DFT results

According to GGA-PBE, PbLiH₃ [Pm3̄m] has a bulk modulus K of 46 GPa. At the MACE-MPA-0+D3(BJ) (machine-learned potential) level, Y₂GeSiO₇ [Cm] shows a bulk modulus K of 128 GPa. At the PET-MAD-S 1.6 (machine-learned potential) level, Mo₅Ti₃N₈ [Pmm2] shows a bulk modulus K of 243 GPa. At the SevenNet-l3i5 (machine-learned potential) level, AlTaN₂ [P3̄m1] shows a bulk modulus K of 284 GPa.